{"compound": "HfZrNb2N4", "space_group": "Pmm2", "method": "optB88-vdW", "density of states within about 0.2 eV of the Fermi energy [states/eV per atom]": 0.435}